Task: estimate the DD-r2SCAN result for the v_O-Hf_In complex in InGaZnO4 in P2/m (ordered cation sublattice, In site [6 O, avg. 2.19 Å] and O site [1 Ga + 3 In, avg. 2.15 Å], net moment 1 μB (charge +2) and 0 μB (charge +1), charge +1 in a metastable configuration) (remark: one charge is never the lowest (negative U); the pair isn't bound at some charges).
Answer: transition level ε(2+/1+) measured from the VBM 3.22 eV and transition level ε(2+/1+) measured down from the CBM 0.86 eV

Q: What does transition-state theory on optB88-vdW//r2SCAN+rVV10 give for the reaction OH* + PhCOOH → C7H5O2* + H2O (PhCOOH = benzoic acid) on amorphous Al2O3 with 7.2 OH per 100 Å² of surface (supercell area 1.11 nm², p_gas = 10 Pa) (remark: r2SCAN+rVV10 missed its lab check on sticking probabilities; a lower path may exist; an unconfirmed saddle; includes a surface proton's move; one patch of a glass that a learned potential made; the slab has a lower form; with estimated vibrations)?
A: The activation energy of the reaction from the adsorbed state, from the local Arrhenius slope at 250 °C is 0.44 eV and the log10 k_fwd (k_fwd in s⁻¹, adsorbed reactant) at 250 °C is 9.3.

Q: What does ωB97X-D3(BJ) give for gaseous TiCl(OMe)3 (name: chlorotrimethoxotitanium)?
A: The Hirshfeld charge on Ti is 0.60 e, the Hirshfeld charge on Cl is -0.24 e and the Hirshfeld fragment charge of each methoxido ligand is -0.12 e.

Task: estimate the r2SCAN-D4//ωB97X-D3(BJ) result for the reaction Zn(OH)2(g) + e⁻ → Zn(OH)(g) + OH⁺(g) + 2e⁻ (remark: not checked against measurements).
Answer: Eth (thermochemical, 0 K) 17.08 eV

Q: What does r2SCAN+rVV10 give for the removal of one surface atom as Al(g) on S-covered Al(110) at a coverage of 1.1 S atoms/nm², starting from the clean surface (surface area of 0.90 nm² per cell) (remark: not checked against measurements; an upper bound)?
A: The ΔE_removal at the most favorable site found, with any ligands drawn from the surface is 4.17 eV.

Q: What does optB88-vdW//r2SCAN+rVV10 give for the reaction C4H10O3P* + H2O → BuPO3H2 + OH* at a full inhibitor layer of butylphosphonic acid (bound by BuPO3H2 + OH* → PC4H10O3* + H2O; 4.5 per nm²) on hydroxylated m-ZrO2(-111) with 4.5 bridging OH/nm² (A = 1.33 nm² per cell) (remark: r2SCAN+rVV10 missed its lab check on layers' densities and losses; the reference surface relaxed to a lower form)?
A: The final-state energy with products adsorbed, relative to reactants at infinite separation is 0.33 eV.

Task: estimate the rev-vdW-DF2 result for the band of the O-C stretch of CH3 bonded to O (3 modes per cell) at the reacting site after the step N-H* + Hf(OMe)4 → N-Hf(OMe)3* + MeOH on (0001) face of beta-Si3N4 carrying 6.0 NH2 sites and 6.0 NH sites per nm² (in-plane cell area of 1.5 nm²) (remark: the product may have lower forms).
Answer: average interatomic distance in the bonds that stretch 1.401 Å

Task: estimate the PBEsol ΔSCF on r2SCAN+rVV10 geometries result for a surface O atom (bonded to H and Si, and to Hf of the adsorbate; 0.7 Å below the adsorbate-free surface's top heavy atom) beside the adsorbed product of the step O-H* + O-Hf(OH)3* → (O)2Hf(OH)2* + H2O (earlier: HfCl4 binds at O-H and loses Cl as HCl, then H2O replaces the grafted group's Cl with OH, releasing HCl (three times)) on a-SiO2 functionalized with OH at 4.1 groups/nm² (surface concentration Γ = 0.69 nm⁻²) (remark: its lab check passed, but had no case like this; one small patch, and a learned potential made the glass; the surface is metastable, as it has a lower form; the product may have lower forms).
Answer: EB(O 1s) (adsorbate-free surface E_vac = 0, calibrated to one experimental line) 539.57 eV and EB(O 1s) − EB(substrate O 1s) 1.41 eV

Task: estimate the HSE06 on r2SCAN geometries result for an O atom (bonded to 3 In and 1 Ga; 3.19 Å from the defect) at an O vacancy (charge +2; the missing O was bonded to 2 In, 1 Ga and 1 Zn; nearest metals Ga at 2.3 Å, In at 2.3 Å, In at 2.5 Å, Zn at 2.7 Å and In at 3.6 Å) in amorphous mixed oxide of indium, gallium and zinc in the atomic proportions 4:1:1 (remark: such values missed their lab check; a learned potential made the glass; includes a lasting rearrangement of the glass).
Answer: C_Q(¹⁷O) 3.97 MHz

Q: What does r2SCAN+rVV10 give for the dimer-reconstructed Si(100)-(2×1) surface, each dimer atom capped by one H, after uptake of 3.4 HCl nm⁻² (surface area of 1.18 nm² per cell) (remark: a rebuilt layer, which a real surface needn't reach; this method missed its lab check on level shifts)?
A: The ΔE_vac vs. the unmodified surface (referenced to the potential deep in the slab) is 0.50 eV.

Q: What does RPBE give for normal Zn-O bond near the interface of a-SiO2 on a-InGaZnO4 (0.6 Å into the amorphous SiO2 from interface 1, total charge 0, reaction: among the atoms of Zn-O + NH3, a step that breaks In-O, In-O, Zn-O, Zn-O, Zn-O, Si-N and N-H and forms In-O, Zn-N, Zn-O, Zn-N and O-H) (remark: one path at one site in one model; a more direct path may be much lower; may include a change elsewhere in the stack; not checked against measurements)?
A: The ΔE‡ (forward) is 4.54 eV and the back-reaction barrier, Eb,rev is 1.82 eV.

Task: estimate the HSE06 ΔSCF on r2SCAN geometries result for the O atom (of those within 4 Å) whose 1s level changes most at interstitial H (charge -1) in amorphous In-Zn-O with In:Zn = 1:2 (remark: not checked against measurements; a learned potential made the glass; some sites may ionize in a larger cell; some sites aren't minima in HSE06; some sites include a lasting rearrangement of the glass; most sites probably have a lower form).
Answer: O 1s ΔBE spread (1σ over 8 sites) 0.30 eV

Q: What does transition-state theory on r2SCAN+rVV10 give for a Cu monomer on Mo(110) (remark: this method missed its lab check on barriers)?
A: The k_hop per path along the easiest direction (T = 25 °C) is 3.7e+07 s⁻¹, the k_hop per path along the easiest direction (T = 100 °C) is 2.9e+08 s⁻¹, the k_hop per path along the easiest direction (T = 250 °C) is 3.1e+09 s⁻¹ and the k_hop per path along the easiest direction (T = 400 °C) is 1.1e+10 s⁻¹.

Task: estimate the DFT-r2SCAN result for an O atom (neighbours Ga at 1.84 Å (which has 3 O), In at 2.06 Å (6 O), Zn at 2.10 Å (5 O); 3.15 Å from the defect) at an O vacancy (charge +1; the missing O was bonded to 2 In and 2 Ga; nearest metals Ga at 1.9 Å, In at 2.3 Å, Ga at 2.5 Å, In at 2.8 Å and In at 3.6 Å) in amorphous In-Ga-Zn oxide (In:Ga:Zn = 2:3:1) (remark: not checked against measurements; a learned potential made the glass; it may ionize in a larger cell; this form is never the stable one in HSE06).
Answer: ¹⁷O a_iso -38.1 MHz, ¹⁷O hyperfine tensor eigenvalue closest to zero -27.7 MHz, ¹⁷O hyperfine tensor eigenvalue of second-largest magnitude -28.4 MHz and ¹⁷O HFC tensor principal value of greatest magnitude -58.1 MHz

Q: What does DFT-r2SCAN give for the Ni_Ga defect in β-Ga2O3 in C2/m (4i lattice site, nearest-neighbour shell of 6 O atoms, mean separation 2.00 Å)?
A: The unpaired electron number in the q = +1 state is 0.0, the unpaired electron number in the q = 0 state is 1, the unpaired electron number in the q = -1 state is 2, the Ni site-projected magnetic moment inside the PAW augmentation sphere, defect charge 0 is 0.85 μB and the Ni site-projected magnetic moment inside the PAW augmentation sphere, defect charge -1 is 1.67 μB.

Task: estimate the r2SCAN+rVV10 result for Sc-substituted wurtzite AlN (33.3% cation-site substitution) ((0001) film, 0% biaxial strain, Al32Sc16N48 SQS cell, homogeneous polarization switching via the h-BN-like structure) (remark: this method missed its lab check; real films switch at far lower fields).
Answer: Ec,int from the path's maximum slope, forward direction 22.5 MV/cm and ideal coercive field from the steepest point of the switching energy profile, backward 22.4 MV/cm